Computed values

Within ωB97M-V/SMD//B3LYP-D4, the first intermediate in the aqueous cleavage of the Sc-O bond of Sc(OH)2(H2O)-OSi(OH)3 (a cluster model of a silicate of Sc) by HF2⁻ (3 further explicit waters, etchant at 1 mol/L, a path on which the metal first binds the new group; at this point: with the bond whole and a new group other than water on the metal) is found to have a Wiberg bond order (WBO) of the scandium–oxygen bond to the leaving group of 0.49, a charge of the central Sc in Knizia's intrinsic atomic orbital scheme of 1.37 e, a charge of the departing O atom in the intrinsic atomic orbital basis of -1.03 e and a Sc-F Wiberg bond order (new bond) of 0.61. Within ωB97M-V/SMD//B3LYP-D4, the first transition state for Sc–O bond cleavage in Sc(OH)F(H2O)-OSc(OH)2(H2O) (Sc2O3 cluster model) by HCl in water (3 further explicit waters, etchant at 1 mol/L, its parts already together, a path on which the metal first binds the new group; at this point: Sc-Cl forms) is found to have a Wiberg bond order (WBO) of the scandium–oxygen bond to the leaving group of 0.43 and a Wiberg index for the partially formed Sc-Cl bond of 0.19.